| crystal | symmetry | case | method | result |
|---|---|---|---|---|
| beta-Ga2O3 | C2/m | Li on Ga's site next to Si on Ga's site, charge -1, on the Ga site with 4 O at 1.84 to 1.87 Å and the Ga site with 6 O at 1.94 to 2.07 Å | r2SCAN | Bader charge of O (one atom 2.8 Å from the defect's centre) -1.50 e; Bader charge of O (one atom 3.0 Å from the defect's centre) -1.51 e; Bader charge of O (one atom 3.1 Å from the defect's centre) -1.31 e; Bader charge of O (one atom 3.3 Å from the defect's centre) -1.31 e; Bader charge of O (one atom 3.7 Å from the defect's centre) -1.31 e; Bader charge of Ga (one atom 4.0 Å from the defect's centre, the lower in value of 2 sorts there) 1.91 e |
| m-hafnium oxide | - | Sn–La complex (Sn_Hf–La_Hf), charge state -1 | r2SCAN | Bader charge of O (mean over 2 atoms 3.1 Å from the defect's centre) -1.35 e; Bader charge of O (mean over 2 atoms 3.2 Å from the defect's centre) -1.29 e; Bader charge of O (one atom 3.3 Å from the defect's centre) -1.32 e; Bader charge of O (one atom 3.5 Å from the defect's centre) -1.34 e; Bader charge of O (one atom 3.9 Å from the defect's centre) -1.34 e; Bader charge of O (one atom 4.0 Å from the defect's centre) -1.35 e |